Simulation summary

Q: What does PET-OMat-S (machine-learned potential) give for monoclinic Ga6 In1 N1 P3 Sb3 (space group Cm, monoclinic)?
A: The mean atomic volume is 23 Å³ per atom.

Q: What does DFT (r2SCAN) give for a neutral interstitial oxygen atom in triclinic Ge5 Nb4 Pt5 (space group P1, triclinic) (28-atom supercell, elemental reference states)?
A: The E_form is -1.2 eV.

Task: estimate the hybrid DFT (HSE06) result for hexagonal Ca1 Cd1 H1 P1 (11-20) (space group P6_3mc, hexagonal) (8.4-Å-thick slab).
Answer: surface energy 0.7 J m-2

Q: What does r²SCAN+rVV10 give for rhombohedral Cr6 Ta7 (10-11) (space group R-3m, rhombohedral) (4.2-Å-thick slab)?
A: The density of states within about 0.2 eV of the Fermi energy is 1.222 states/eV per atom.

Task: estimate the rSCAN result for Sr4Al2InPbBi8 (space group Pmm2).
Answer: density of states within about 0.4 eV of the Fermi energy 0.425 states/eV per atom

Q: What does DFT (r2SCAN) give for monoclinic Au3 C6 Cs2 K1 (space group C2/m, monoclinic)?
A: The average nearest-neighbor distance around Cs (CN = 8) is 3.393 Å and the average nearest-neighbor distance around K (CN = 8) is 3.224 Å.

Task: estimate the DFT (r2SCAN) result for the (10-10) surface of ZrRuAl (space group P-62m) (14.7 Å film).
Answer: workfunction 3.9 eV

Task: estimate the DFT (PBEsol) result for a neutral scandium vacancy in tetragonal Fe1 Ge1 Sc1 (space group P4/nmm, tetragonal) (24-atom simulation cell).
Answer: density of states within about 0.4 eV of the Fermi energy 0.993 states/eV per atom, spin polarisation of the electronic states near the Fermi level -32.83 %, net magnetic moment of the simulation cell (spin only) 10.47 μB and largest atomic spin magnetic moment 1.544 μB